DFT-r2SCAN predicts that a Re10W2C7(10-14) slab (#166) has a surface energy σ of 3.73 J m-2.

DFT-r2SCAN gives the (100) surface of LiGaO2 (Pna21) a surface energy σ of 1.49 J m-2.

DFT-r2SCAN gives a GeF4(310) slab (#217) a surface energy σ of 0.08 J m-2.

DFT-r2SCAN gives a Fe5Nb2Zr(21-31) slab (#160) a surface energy σ of 2.57 J m-2.

DFT-r2SCAN gives a NiVSi(210) slab (#62) a surface energy σ of 2.23 J m-2.

r²SCAN+rVV10 predicts that an As2Te3(0001) slab (#161) (remark: may be polar) has a surface energy σ of 0.20 J m-2.

DFT-r2SCAN predicts that a Rb3AsTeS3(011) slab (#62) has a surface energy σ of 0.18 J m-2.

r²SCAN+rVV10 gives an In2Se2S(021) slab (#9) a surface energy σ of 0.58 J m-2.